First-principles data

rutile TiO2 [P42/mnm], interstitial K | r2SCAN | d_min(K–O), q = +1: 2.27 Å | d_min(K–O), q = 0: 2.28 Å
ZnO (P63mc) with Zr on 2.78% of the Zn sites (1.2×10²¹ cm⁻³), periodic array of neutral dopants, at the undoped r2SCAN lattice | r2SCAN (remark: not checked against measurements) | direction-averaged linear strain of the lattice at zero stress: 0.571 % | strain along the c axis if the cell were allowed to relax: 0.416 % | basal-plane strain upon cell relaxation: 0.649 % | linear lattice strain per unit dopant concentration: 4.86 Å^3 | computed lattice-strain component of ΔEg upon doping: -0.023 eV
OH-terminated amorphous Al2O3 (7.2 OH nm⁻²), MoOF4 adsorbed on a full inhibitor layer of (dimethylamino)trimethylsilane (bound by SiMe3(NMe2) + H* → SiC3H9* + C2H7N; 2.7 per nm²), 1.11 nm² supercell | optB88-vdW//r2SCAN+rVV10 (remark: not checked against measurements; one patch of a glass that a learned potential made; the slab has a lower form) | E_ads of the molecule (negative = bound): -0.73 eV
clean Ru(0001), (cyclopentadienyl)trimethoxohafnium adsorbed on a full inhibitor layer of acetylacetone (enol) (bound by Hacac → C5H7O2* + ½ H2; 2.5 per nm²), less one molecule per cell,, 1.57 nm² surface unit cell, gas-phase pressure of 10 Pa | transition-state theory on optB88-vdW//r2SCAN+rVV10 (remark: not checked against measurements; with estimated vibrations) | log10 θ_mol,eq (fractional, non-reactive) at 250 °C: -7.5
gas-phase dissociation GaMe2F → GaMeF + CH3 | PBE0-D3(BJ)//ωB97X-D3(BJ) (remark: not checked against measurements) | D_0: 3.11 eV
diamond cubic Si, N-Ga pair (N_Si–Ga_Si), most stable geometry for each charge state | DD-r2SCAN | lowest principal elastic dipole moment at charge 0 (positive sign: defect expands the lattice): -13.6 eV | median of the three elastic dipole tensor eigenvalues for the defect with charge 0 (positive when the crystal tends to expand): -13.6 eV | largest principal value of the elastic dipole tensor in charge state 0 (positive for lattice expansion): -5.8 eV
organosilicate glass (SiCOH) with one methyl group to each Si (modelled as Si22C22O33H66), reaction Si-O + H2O → Si-OH + H-O of one molecule with one Si-O bond, at one 1.63 Å bond picked as typical, with the attacked Si bonded to 3 O and 1 C, and the leaving O to 2 Si at an angle of 130° to the bond | PBE0-D3(BJ) on r2SCAN+rVV10 geometries (remark: not checked against measurements; the glass is a bond-switching model) | pre-reaction complex (PRC) formation energy from the free gas molecule and the empty glass host: -0.38 eV
O-terminated TiN(111) with 1 ML O on the sites of the next N layer and H on 1/3 of the O atoms, reaction O-H* + Zr(NMe2)4 → O-Zr(NMe2)3* + HNMe2 (Zr(NMe2)4 = tetrakis(dimethylamido)zirconium), 0.93 nm² supercell | r2SCAN+rVV10 (remark: this method missed its lab check on barriers; from a constrained structure, not a true saddle) | transition-state level, with the zero of energy at the separated reactants: -1.66 eV
the gas-phase dissociation NsBu2⁺ (rearranged) → CH3CH2CHNCH(CH3)CH2CH3⁺ + CH3, parent molecule: di-sec-butylaminyl radical | ωB97M-V//ωB97X-D3(BJ) (remark: not checked against measurements) | D(0 K): 4.67 eV
cubic Li2CdSn [Fm-3m] | PBEsol + Boltzmann transport with electron-phonon scattering (remark: the same calculation in r2SCAN missed its lab check on Hall coefficients for a constant mean free path; the lattice has imaginary phonons at 295 K in one or more functionals) | low-field Hall coefficient R0 at T = 295 K: 0.392 ×10⁻¹⁰ m³/C | Hall mobility limited by electron-phonon scattering at T = 295 K: 2.2 cm²/(V s)
hexagonal SiC [P6_3mc], C primary knock-on atom (PKA), polytype 4H, site: one of the inequivalent positions, coordination: 4 Si, cell: 192 atoms at 0 K, recoil direction: [-0.03 -0.97 1 0.8], angle to bonded-neighbor direction: 57°, impact parameter: 1.6 Å to Si lying 4.1 Å ahead, recoil energy: 22.6 eV, one run | r2SCAN molecular dynamics | recoil atom kinetic energy after 272.11 fs: 0.08 eV | recoil atom kinetic energy after 407.2 fs: 0.09 eV
Ruddlesden-Popper-type Sr2TiO4, (001) film at -3% biaxial strain, space group Cmce, the ideal Ruddlesden-Popper cell's axes a ≤ b | PBEsol (remark: not checked against measurements) | a: 3.756 Å | b-axis length: 3.756 Å | lattice constant c: 12.846 Å | V/Z: 90.60 Å^3 | mean metal–anion–metal bridging angle between octahedra: 166.9 deg
amorphous In2O3, In atom (neighbours O at 2.11, 2.13, 2.13, 2.20 and 2.27 Å; nearest metal In at 3.19 Å; 2.39 Å from the defect) at an O vacancy (charge +2; the missing O was bonded to 4 In; nearest metals In at 2.2 Å, In at 2.4 Å, In at 2.4 Å, In at 2.7 Å and In at 4.0 Å) | r2SCAN (remark: such values missed their lab check, which had only other elements; a learned potential made the glass) | ¹¹⁵In nuclear quadrupole coupling constant (C_Q): -218 MHz | ηQ: 0.48
gas-phase reaction ReBr3 → ReBr2 + Br | CCSD(T)//PBE0-D3(BJ) | BDE_298: 250.2 kJ/mol
ionization of [In(H3SiO4)(H2O)5]²⁺ in water to H⁺ and the conjugate base [In(H3SiO4)(OH)(H2O)4]⁺, ligand, in any protonation state: silicate | r2SCAN-D4/SMD//B3LYP-D4 with 12 explicit outer waters (remark: the same calculation in ωB97M-V/SMD missed its lab check; the method's mean absolute error on like measurements is 2.6 log units) | acid ionization constant (pK_a) at 25 °C: -1.4
monoclinic HfO2, N interstitial (N_i), q = +1 | r2SCAN (remark: such values missed their lab check) | initial-state O 1s core-level binding-energy shift relative to the perfect crystal (single atom 1.5 Å from the defect center, lower value of the 2 inequivalent sites at that distance): 2.35 eV | initial-state O 1s core-level binding energy shift relative to the pristine crystal for an atom 1.5 Å from the defect center (higher value of 2 inequivalent site types at that distance): 2.41 eV | initial-state O 1s core-level binding energy shift relative to the pristine crystal for an atom 2.4 Å from the defect center: 0.22 eV | initial-state O 1s core-level binding energy shift relative to the pristine crystal for an atom 2.5 Å from the defect center: 0.09 eV | initial-state O 1s core-level binding energy shift relative to the pristine crystal for an atom 2.7 Å from the defect center: 0.10 eV | initial-state O 1s core-level binding energy shift relative to the pristine crystal for an atom 2.8 Å from the defect center: 0.21 eV
ferroelectric LiNbO3, As-on-Li substitution (As_Li) | r2SCAN | QTAIM charge of the As atom with the defect in the +4 charge state: 2.88 e | QTAIM charge of the As atom with the defect in the +2 charge state: 1.84 e
a-Si3N4 with 4.3 NH2/nm² and 4.3 NH/nm², inhibitor layer of hexanethiol (bound by HexSH → C6H13S* + H*, opening a bond of the surface), 1.16 nm² supercell | rev-vdW-DF2//r2SCAN+rVV10 (remark: r2SCAN+rVV10 missed its lab check on layers' densities and losses; one patch of a glass that a learned potential made; sensitive to the site; the slab has a lower form; this layer may not form) | differential reaction energy per molecule between coverages of 0 and 0.9 nm⁻²: -1.46 eV | differential reaction energy per molecule between coverages of 0.9 and 1.7 nm⁻²: -1.01 eV | differential reaction energy per molecule between coverages of 1.7 and 2.6 nm⁻²: -0.63 eV | differential reaction energy per molecule between coverages of 2.6 and 3.4 nm⁻²: -0.08 eV
H⁻ + Sn(OH)2⁺ ion-pair channel of gas-phase SnH(OH)2 under electron impact | ωB97M-V//ωB97X-D3(BJ) (remark: not checked against measurements) | 0 K thermochemical threshold energy: 9.62 eV
Nb2O5 (amorphous), one Ne atom, at the transition state in the bottleneck of one simulation cell, within a ring of 5 Nb and 5 O, centered 2.13 Å from the nearest atom of the unperturbed glass, shortest contact Ne···O 2.33 Å | r2SCAN+rVV10 (remark: a learned potential made the glass) | harmonic vibrational frequency of the guest's highest mode with the glass atoms frozen: 320 cm⁻¹ | 2nd largest harmonic wavenumber of the guest species with the host immobilized: 260 cm⁻¹
aqueous conversion of [Cu(CH3O3S)(H2O)5]⁺ (octahedral, doublet, ligand bound by 1 sulfuryl O) to [Cu(CH3O3S)(H2O)3]⁺ (square planar, doublet, ligand bound by 1 sulfuryl O), balanced by liquid water; ligand, in any protonation state: methanesulfonate | PBE0-D3(BJ)/SMD//B3LYP-D4 with no outer waters (remark: not checked against measurements) | ΔG⦵ at 25 °C: 14.9 kJ/mol
initially bare monoclinic ZrO2(-111), after replacing 5.3 O per nm² by 2 Cl each, reaction O(surface) + 2 HCl(g) → 2 Cl(surface) + H2O(g), 1.33 nm² cell | HSE06//r2SCAN+rVV10 (remark: not checked against measurements; a rebuilt layer, which a real surface needn't reach) | mean ΔE_rxn from zero up to this coverage: -0.92 eV | mean ΔE_rxn from 3.0 nm⁻² up to this coverage: -0.14 eV
Br + Hf system (two neutral atoms in free space), b = 0 trajectory on the lowest electronic state found, as a function of relative translational energy | scalar-relativistic PBE0 (remark: not checked against measurements; lacks spin-orbit coupling, which matters here) | distance of closest approach r0 at E = 1 eV: 1.857 Å | distance of closest approach r0 at E = 3 eV: 1.793 Å | distance of closest approach r0 at E = 10 eV: 1.647 Å | distance of closest approach r0 at E = 30 eV: 1.440 Å | distance of closest approach r0 at E = 100 eV: 1.162 Å
hydroxylated α-cristobalite SiO2(101) (single silanols, 4.9 OH/nm²), Cl atom (in Cl2HHf; bonded to Hf; one of 2 alike) of the adsorbed product of the step O-HfCl3* + H2 → O-HfHCl2* + HCl (earlier: HfCl4 binds at O-H and loses Cl as HCl), θ = 0.61 nm⁻² | HSE06 ΔSCF on r2SCAN+rVV10 geometries (remark: not checked against measurements; the product may have lower forms) | EB(Cl 2p3/2) − EB(Cl 2p3/2, Cl bonded to Hf in HfCl4 gas): -1.51 eV
V_O defect in the interface region of a-HfO2 on a-InGa3Zn2O8, mixed Hf/In coordination (2 Hf, 1 In), 0.2 Å inside a-HfO2 from interface 1 | HSE06 (remark: one site in one model; one charge is only metastable; includes a wider rearrangement of the stack; a lower structure may be missing; this method missed its lab check; includes rebonding) | 1D configuration coordinate offset ΔQ, charge states +2/0: 26.8 amu^½ Å
amorphous In-Zn mixed oxide with a molar In-to-Zn ratio of 1:1, O atom (neighbours Zn at 1.90 Å (which has 4 O), In at 2.10 Å (5 O), In at 2.12 Å (6 O); 2.37 Å from the defect) at interstitial H (charge -1; as H on metal; nearest metals In at 1.8 Å, In at 2.0 Å, In at 2.9 Å, In at 2.9 Å and In at 3.0 Å) | r2SCAN ΔSCF (remark: not checked against measurements; a learned potential made the glass; usually not the lowest form at this charge; without the cell's charged background, about 0.2 eV higher per unit of positive charge) | oxygen 1s core-level binding energy minus its mean value in the film without defects: -0.61 eV
Hf0.5Zr0.5O2 (polar orthorhombic Pca2₁) doped with Sc on 6.25% of the cation sublattice and charge-balanced by vacancies on 1.56% of O sites, film orientation (111), biaxial strain +3%, one Hf15Zr15Sc2O63 SQS, switching path: uniform, via Pbcm, oxygen through the cation planes | PBEsol (remark: the same calculation in r2SCAN+rVV10 missed its lab check; real films switch at far lower fields) | theoretical intrinsic coercivity from the steepest slope of the polarization-reversal path, forward: 17.4 MV/cm | intrinsic Ec from the steepest slope of the path (backward): 18.0 MV/cm
elementary step CH2CC* + * → CHCC* + H* on TaSi2(10-12) with Si termination | harmonic transition-state theory on rev-vdW-DF2 (remark: this method missed its lab check on barriers) | log10 of the forward rate coefficient in s⁻¹ at 200 °C: 6.8 | log10 of the forward rate coefficient in s⁻¹ at 300 °C: 7.9 | log10 of the forward rate coefficient in s⁻¹ at 400 °C: 8.7
cubic GaP, interstitial P (P_i), most stable geometry for each charge state | r2SCAN (remark: not checked against measurements) | trap level Et − Ev (+/0): 0.89 eV | shift per unit pressure of the (+1/0) defect level measured from the valence band edge, ET − EV: -10 meV/GPa | pressure dependence of the (+1/0) level depth below EC, d(EC − ET)/dP: -9 meV/GPa
clean Cu(100), ordered monolayer of the phosphonic acid C12H11O3P (R-PO(OH)2 → RPO3H* + ½ H2, R = biphenyl-4-yl), molecules packed at 4.51 per nm², 2 to a cell | rev-vdW-DF2 (remark: this kind of calculation missed its lab check; such tilts were far too large) | average tail tilt angle from the surface normal: 9.5 deg
a-Ga2O3, Ga atom (bonded to 5 O; 3.48 Å from the defect) at interstitial H (charge -1; as H on metal; nearest metals Ga at 1.6 Å, Ga at 2.4 Å, Ga at 2.6 Å, Ga at 2.9 Å and Ga at 2.9 Å) | r2SCAN (remark: such values missed their lab check; a learned potential made the glass; the structure isn't a minimum in HSE06; usually not the lowest form at this charge) | ⁷¹Ga quadrupolar coupling constant C_Q: 11.6 MHz | ηQ: 0.88
gas-phase dissociative electron attachment e⁻ + BMeBr → BMe + Br⁻ | CCSD(T)//ωB97X-D3(BJ) (remark: not checked against measurements) | 0 K thermochemical threshold energy: -0.12 eV